Simulation summary

AgYS2 (P3m1), (11-20) surface plane, thickness t = 10.0 Å
functional: r2SCAN meta-GGA
E_vac − E_VBM: 5.2 eV

Hf4Se, thin (100)-oriented layer, thickness of about 8 Å, with substitution of the outermost Hf by Ti
functional: DFT-LDA
remark: doubtful
electron work function: 3.3 eV

GaZnMg4, thin (110)-oriented layer, thickness of about 12 Å, with substitution of the outermost Ga by Al
functional: HSE06 hybrid DFT
electron work function: 3.9 eV

GaCd2CuS4 (Cm), germanium replacing gallium, 1-in-4 replacement
functional: SevenNet-l3i5 (machine-learned potential)
substitution energy: 1.2 eV

Mg2Cd2STe3 (Cm)
functional: DFT (PBEsol)
frequency of the lowest Γ-point optical mode (negative values denote imaginary frequencies): 32.10 1/cm

Al2Ga4Ca3 (C2/m), neutral calcium monovacancy (12-fold site), supercell of 27 atoms
functional: HSE06 hybrid DFT
density of states N(E) averaged over approximately EF ± 0.4 eV: 0.298 states/eV per atom

Ag2Au4Pd5 (P-1), (100) surface plane, thickness t = 4.8 Å
functional: DFT (PBEsol)
electron work function: 5.3 eV

W2Ta5 (R-3m)
functional: PET-OMAD-S (machine-learned potential)
bulk modulus: 200 GPa

CeNiB4 (I4/mmm), Ba substituting for Ce (21-fold site), 1 in 4
functional: DFT (PBEsol)
a-axis lattice constant: 7.645 Å
length of lattice vector c: 8.585 Å
⟨dNN⟩ (dopant site, 21-fold coordination): 2.980 Å
volumetric strain based on volume per atom: 3.377 %

GaIn5Y6 (Cmmm), (100) surface plane, thickness t = 7.8 Å
functional: DFT-LDA
calculated Eg: 0.0 eV

Al3LaSi (I4mm), germanium replacing aluminum (5-fold site), 1-in-15 replacement
functional: r2SCAN meta-GGA
a-axis lattice constant: 4.249 Å
length of lattice vector c: 11.13 Å
⟨dNN⟩ (dopant site, 5-fold coordination): 2.630 Å
volumetric strain based on volume per atom: -0.173 %

CdZn7Te8 (Cm), Cu substituting for Zn (site 6 of 7), 1 in 21
functional: PET-MAD-S 1.6 (machine-learned potential)
substitution energy: 1.2 eV

Ru6NbTa2Ti3 (I4/mmm), neutral tantalum monovacancy, supercell of 24 atoms
functional: r2SCAN meta-GGA
density of states N(E) averaged over approximately EF ± 0.4 eV: 0.416 states/eV per atom

Fe2YGeP (I4mm)
functional: r2SCAN meta-GGA
a-axis lattice constant: 3.899 Å
length of lattice vector c: 9.661 Å

Cd3ZnSeTe3 (Pmm2)
functional: vdW-DF2
calculated widest gap in the density of states around EF: 0.379 eV
calculated HOMO-LUMO energy gap ΔEHL: 0.379 eV

Mg5Ag4Cu (P4/mmm), (101) surface, 12.6 Å film
functional: r2SCAN meta-GGA
remark: doubtful
density of states N(E) averaged over approximately EF ± 0.2 eV: 0.298 states/eV per atom

Bi11Pd12AsSb4 (P1)
functional: HSE06 hybrid DFT
density of states N(E) averaged over approximately EF ± 0.4 eV: 0.391 states/eV per atom

NiPdPtCo (I-4m2), neutral antisite nickel on the platinum sublattice, supercell of 32 atoms
functional: DFT (PBEsol)
density of states N(E) averaged over approximately EF ± 0.4 eV: 1.342 states/eV per atom
degree of spin polarisation around EF: -53.12 %
total magnetic moment per cell: 26.3 Bohr magnetons
maximum local spin moment: 1.944 Bohr magnetons

LaMg3Ca2 (P4/mmm), neutral calcium monovacancy, pure-element reservoirs, 72-atom supercell
functional: r2SCAN meta-GGA
defect formation enthalpy ΔHf: 1.5 eV

Pd2Te2SeS (P3m1)
functional: HSE06+D3(BJ)
density of states N(E) averaged over approximately EF ± 0.2 eV: 0.298 states/eV per atom

KSr2Nb3O9 (P-3m1), Ca substituting for Sr, 1 in 4
functional: BEEF-vdW
remark: doubtful: it includes the strain energy of another functional's geometry
substitution energy: 0.5 eV

ordered TiTa0.5Nb0.5C2 (P4mm), (110) surface plane, thickness t = 11.0 Å
functional: r²SCAN+SOC
density of states N(E) averaged over approximately EF ± 0.2 eV: 0.285 states/eV per atom

Zr2TaRh (P4/mmm)
functional: DFT (PBEsol)
V/N: 18 Å3/atom

CaZrO3 (calcium zirconium trioxide) (Cmcm), (010) surface plane, thickness t = 5.2 Å
functional: DFT (PBEsol)
calculated minimum vertical band gap: 1.902 eV